Formula & Functional & Shortest interfacial contact distance [Å] & Interface dipole (ID) [eV] \\
\hline
film of Ta$_{2}$Te$_{3}$(20$\bar{1}$) on tetragonal HfO$_{2}$(100) & r²SCAN+rVV10 & 2.92 & -0.14 \\